Calculated properties

compound, symmetry, system, theory, volume [A^3/atom]
Mo2IrNi, "Pmmm, no. 47", -, PBEsol, 13.7
Al2BPAs2, P3m1, -1% biaxial strain in the (0001) plane, PBEsol, 18.7
InAlPSb, "Pmc2_1, no. 26", -, PET-MAD-S 1.6 (machine-learned potential), 27.3
CdPtSn2O6, "Cmmm, no. 65", -0.75% uniaxial strain along [001], TM, 12.7
AgZnAsO4, "I-4, no. 82", +0.75% biaxial strain in the (001) plane, r2SCAN, 14.5
B4P2AsSb, "Amm2, no. 38", at 5 GPa, r2SCAN, 13.2
Zr3RuPt2, P4/mmm, -, MACE-MPA-0 (machine-learned potential), 18.6
SiGe, P-6m2, +1% biaxial strain in the (0001) plane, r2SCAN, 21.7
InGa2Al2As5, "I-4m2, no. 119", +3% uniaxial strain along [110], PBEsol, 24.0
Y6C3Se2S, "C2/m, no. 12", -, HSE06, 19.7
InCu2Sn4, R-3m, -2% biaxial strain in the (11-20) plane, PBEsol, 22.1
K2Li2HfTe4, "C222, no. 21", -, PET-OMat-S+D3(BJ) (machine-learned potential), 32.1
BaLaF5, "C2/c, no. 15", -, HSE06, 16.7
AlInGa2O6, Cm, -, rVV10, 11.5
NbWO4, "Pm, no. 6", -, r2SCAN+D3(BJ), 11.8
Ti4GaSi, "I422, no. 97", -, r2SCAN, 15.9
In4As3Sb, "P3m1, no. 156", -, r2SCAN, 30.2
Si3Ge7, R3m, -, LDA, 21.1
Na2CsNbO4, "I-42m, no. 121", -2% biaxial strain in the (001) plane, HSE06, 17.9
Ca2PtGaO6, "R-3, no. 148", -, r2SCAN-L, 11.4
Cd3MgS3Se, "P3m1, no. 156", -, LDA, 24.1
GeSi3, P3m1, at 8 GPa, PBEsol, 19.1
BiInF4, "C2/c, no. 15", -, r2SCAN+SOC, 19.5
ScAlN2, P4/mmm, -, sX-LDA, 9.7
CaLaS2, "P4/mmm, no. 123", -, WC, 23.8
PbSe2, "I4/mcm, no. 140", at 1.5 GPa, HSE12s, 26.3
LaMnSbO6, "P312, no. 149", -, r2SCAN+rVV10, 13.1
Mg2Zn3S4Te, "R3m, no. 160", +1.5% biaxial strain in the (0001) plane, LDA, 22.4
VPtAl2, "P4/mmm, no. 123", -, PET-MAD-S 1.6 (machine-learned potential), 14.2
BaInSiF, "P4/nmm, no. 129", -, PET-MAD-S 1.6 (machine-learned potential), 24.0
ZrSn2S3Se3, "P3m1, no. 156", -0.5% biaxial strain in the (0001) plane, PET-OMat-S+D3(BJ) (machine-learned potential), 23.9
Ni2InAuSn2, "P-4m2, no. 115", -, SevenNet-l3i5 (machine-learned potential), 19.4